{"compound": "HoFeO3", "space_group": "Pnma", "expt.": "saturation moment per atom 0.0082 μB (orthoferrite, in a saturating field, weak ferromagnetic moment of canted antiferromagnet)", "method": "DFT (r2SCAN)", "remark": "4f moments left out", "magnetic moment per atom [μB/atom]": 0.00}
{"compound": "RaH2", "space_group": "P4/nmm", "method": "DFT (r2SCAN)", "magnetic moment per atom [μB/atom]": 0.00}
{"compound": "YPb3", "space_group": "Pm-3m", "method": "DFT (r2SCAN)", "magnetic moment per atom [μB/atom]": 0.00}
{"compound": "KNaO", "space_group": "P-62m", "method": "DFT (r2SCAN)", "magnetic moment per atom [μB/atom]": 0.00}
{"compound": "C1b MnCoSb", "expt.": "saturation moment per atom 1.33 μB (C1b)", "method": "r²SCAN+rVV10", "magnetic moment per atom [μB/atom]": 1.04}
{"compound": "ZrCrB4", "space_group": "Cmmm", "method": "DFT (r2SCAN)", "magnetic moment per atom [μB/atom]": 0.00}
{"compound": "ScOF", "space_group": "I41md", "method": "DFT (r2SCAN)", "magnetic moment per atom [μB/atom]": 0.00}
{"compound": "Cd3Se2Br2", "space_group": "P-4m2", "method": "r²SCAN+rVV10", "magnetic moment per atom [μB/atom]": 0.00}